crystal  case  functional  mean 2D Young's modulus [N/m]
SnSb2Te4  sheet  r2SCAN  79.42
PtO2  atomically thin sheet  r2SCAN  141.7
SnSSe  atomically thin sheet  r2SCAN  69.56
Sb2S3  atomically thin sheet  PBE  72.08
Cd3ICl5  sheet  PBEsol  25.81
InBr  atomically thin sheet  SevenNet-0 (machine-learned potential)  11.55
Al2SeS  sheet  PBE  73.24
Bi  sheet  LDA  29.14
HfSSe  sheet  PBEsol  75.37
PtS2  atomically thin sheet  PBEsol  81.48
Sb  sheet  LDA  44.17
Au2SO4  sheet  PBE+D3(BJ)-ATM  27.52